Simulation summary

crystal  space group  functional  result
TaTi$_{2}$Se$_{4}$Te$_{2}$  P3m1  r²SCAN+D3(BJ)  theoretical density 6.389 g/cc; nearest-neighbor distance averaged over all atoms 2.649 angstrom; lattice constant a 3.551 angstrom; unit cell dimension c 20.18 angstrom; ⟨d$_{NN}$⟩ (Ti site, 6-fold coordination) 2.588 angstrom
Cd$_{3}$Ga$_{3}$Si$_{2}$SbO$_{14}$  P321  WC  electron effective mass 0.28 mₑ